DFT results

Calculations on NiAs-type BaO with SOGGA11 yield a theoretical width of the largest electronic gap close to EF of 2.791 eV and a theoretical energy separation between the highest filled and lowest empty states of 2.791 eV. In experiments on BaO (rocksalt, Fm-3m), the band gap is 4.0 eV.
Calculations on a neutral missing Ge atom (site 2 of 2) in YGe2TaO8 (I-4, no. 82) (calculated in a cell of 24 atoms) with vdW-DF-cx yield a M_tot per cell of 4 μB and a max. atomic spin moment ms of 0.738 μB.
Calculations on K2MnCl4Br2 (I4/mmm, no. 139) with DFT-HSE06 yield a heat of formation of -1.43 eV/atom.
With PET-OMAD-S (machine-learned potential), we obtain for Rh2Ag3AuZn6 (I4mm) an atomic volume of 14.5 Å³ per atom.